Task: estimate the B1WC result for KRbNa2Cd2Te4 (C222) (remark: doubtful: it includes the strain energy of another functional's geometry).
Answer: enthalpy of mixing ΔH_mix from the I-4m2 end members RbNaCdTe2 and KNaCdTe2 0.366 meV per atom